Simulation summary

tetragonal Zr2Si (space group I4/mcm, No. 140), titanium at the zirconium position (Ti_Zr), sublattice concentration 1/16
functional: rVV10
DOS near EF (about ±0.4 eV): 0.624 states/eV per atom

4Hc-TaSe2, carbon at the selenium position (C_Se) (site 1 of 4), sublattice concentration 1/24
functional: HSE06+D3(BJ)
DOS near EF (about ±0.4 eV): 0.503 states/eV per atom

LaY2In9 (space group P4/mmm), Ta substituting for Y, 1 in 4
functional: PBEsol
DOS near EF (about ±0.4 eV): 0.456 states/eV per atom

Hf5C4N (space group C2/m), neutral O interstitial, 30-atom cell
functional: HSE06
DOS near EF (about ±0.4 eV): 0.123 states/eV per atom

hexagonal CaIrO3 (space group P6322, No. 182), chromium at the iridium position (Cr_Ir), sublattice concentration 1/6
functional: LDA
DOS near EF (about ±0.4 eV): 0.421 states/eV per atom
net spin magnetization integrated over the cell: 0.099 μB
largest local spin magnetic moment μ_spin: 1.388 μB

monoclinic PtCoNi2Ge4 (space group Pm, No. 6)
functional: LAK
DOS near EF (about ±0.4 eV): 0.311 states/eV per atom

tetragonal Y2Pt3CuGe4 (space group P-4m2, No. 115), neutral germanium vacancy (V_Ge) (site 1 of 3), 30 atoms/cell
functional: HSE06
DOS near EF (about ±0.4 eV): 0.347 states/eV per atom

MgLaCu2Si2 (space group C2/m)
functional: HSE06
DOS near EF (about ±0.4 eV): 0.294 states/eV per atom

Ag2Zn3Al2 (space group C2/m), neutral B interstitial, 28-atom cell
functional: PBEsol
DOS near EF (about ±0.4 eV): 0.301 states/eV per atom

Nb3WVC5 (space group R3m), neutral Nb-on-V antisite, 40-atom cell
functional: r²SCAN+SOC
DOS near EF (about ±0.4 eV): 0.403 states/eV per atom

IrRhCuSi (space group F-43m)
functional: r²SCAN+SOC
DOS near EF (about ±0.4 eV): 0.402 states/eV per atom

tetragonal Ti2NbAl9 (space group I4/mmm, No. 139), neutral titanium vacancy (V_Ti), 48 atoms/cell
functional: r2SCAN
DOS near EF (about ±0.4 eV): 0.330 states/eV per atom

orthorhombic WTiC2 (space group Pmm2, No. 25), neutral antisite titanium on the tungsten sublattice (Ti_W), 32 atoms/cell
functional: r²SCAN+D3(BJ)-ATM+SOC
DOS near EF (about ±0.4 eV): 0.649 states/eV per atom

trigonal TiPtSe3Te (space group P3m1, No. 156), antimony at the platinum position (Sb_Pt), sublattice concentration 1/4
functional: HSE06+D3(BJ)
DOS near EF (about ±0.4 eV): 0.313 states/eV per atom

rhombohedral HfNb2Cr2N5 (space group R3m, No. 160)
functional: r2SCAN
remark: doubtful: the cells may differ in a second way, such as a distortion that only some of them made, so their differences needn't come from the stated change
DOS near EF (about ±0.4 eV): 0.375 states/eV per atom
electron spin polarization in an energy window around EF: 12.98 %

orthorhombic CdWSe4 (space group Pnc2, No. 30)
functional: PBEsol
DOS near EF (about ±0.4 eV): 0.419 states/eV per atom

rhombohedral Sr2PtPd3 (space group R-3m, No. 166)
functional: r²SCAN+D3(BJ)-ATM
DOS near EF (about ±0.4 eV): 0.419 states/eV per atom

tetragonal Rh14CuAl (space group P4/mmm, No. 123)
functional: LDA
DOS near EF (about ±0.4 eV): 1.300 states/eV per atom

hexagonal Mn2AsSb (space group P-6m2, No. 187), bismuth at the antimony position (Bi_Sb), 25% Bi substitution
functional: r2SCAN
DOS near EF (about ±0.4 eV): 0.461 states/eV per atom
electron spin polarization in an energy window around EF: -0.28 %
net spin magnetization integrated over the cell: 25.77 μB
largest local spin magnetic moment μ_spin: 3.396 μB

RuCu3Zn4 (space group P4/mmm), neutral Cu-on-Ru antisite, 32-atom cell
functional: PBEsol
DOS near EF (about ±0.4 eV): 0.368 states/eV per atom

hexagonal Sc2Zn3Al (space group P63/mmc, No. 194)
functional: PBEsol
DOS near EF (about ±0.4 eV): 0.778 states/eV per atom

Ta2WSe4Te2 (space group P3m1), I substituting for Se (site 2 of 4), 1 in 16
functional: LDA
remark: doubtful: the cells may differ in a second way, such as a distortion that only some of them made, so their differences needn't come from the stated change
DOS near EF (about ±0.4 eV): 0.467 states/eV per atom

orthorhombic MgW2O6 (space group Pmn21, No. 31), sulfur at the oxygen position (S_O) (site 1 of 4), sublattice concentration 1/24
functional: r2SCAN
DOS near EF (about ±0.4 eV): 0.328 states/eV per atom

PuH2 (space group Fm-3m), neutral C interstitial, 24-atom cell
functional: HSE06
remark: not the ground state
DOS near EF (about ±0.4 eV): 0.493 states/eV per atom
electron spin polarization in an energy window around EF: 83.47 %
net spin magnetization integrated over the cell: 42.83 μB
largest local spin magnetic moment μ_spin: 4.271 μB

tetragonal TaMn2Ga (space group P4/mmm, No. 123), zinc at the gallium position (Zn_Ga), sublattice concentration 1/8
functional: PBEsol
DOS near EF (about ±0.4 eV): 0.686 states/eV per atom
electron spin polarization in an energy window around EF: -56.66 %
net spin magnetization integrated over the cell: 17.49 μB
largest local spin magnetic moment μ_spin: 1.339 μB

Y4GaAsS2 (space group P2/m)
functional: PBEsol
DOS near EF (about ±0.4 eV): 0.357 states/eV per atom

tetragonal IrRh5Pt4 (space group P4/mmm, No. 123), silver at the rhodium position (Ag_Rh) (site 2 of 3), 20% Ag substitution
functional: HSE06
DOS near EF (about ±0.4 eV): 0.792 states/eV per atom

trigonal La3RhIn3Si2 (space group P31m, No. 157), lead at the indium position (Pb_In), sublattice concentration 1/9
functional: r²SCAN+SOC
DOS near EF (about ±0.4 eV): 0.433 states/eV per atom

tetragonal La2ScPt3Si4 (space group P-4m2, No. 115), neutral platinum self-interstitial (Pt_i), 30 atoms/cell
functional: HSE12
DOS near EF (about ±0.4 eV): 0.290 states/eV per atom

tetragonal TiV2Ge2 (space group P4/mbm, No. 127)
functional: AM05
DOS near EF (about ±0.4 eV): 0.605 states/eV per atom

hexagonal Nb3S4 (space group P63/m, No. 176), titanium at the niobium position (Ti_Nb), sublattice concentration 1/12
functional: r²SCAN+SOC
DOS near EF (about ±0.4 eV): 0.377 states/eV per atom

monoclinic Ti2PdSi2 (space group C2/m, No. 12), neutral antisite palladium on the titanium sublattice (Pd_Ti) (site 1 of 2), 30 atoms/cell
functional: AM05
DOS near EF (about ±0.4 eV): 0.588 states/eV per atom